DFT results

Calculations on Se substituting for S (site 2 of 3) in GaInS3 (P61) (1 of 18 replaced) with HSE06 yield a substitutional energy of 0.14 eV.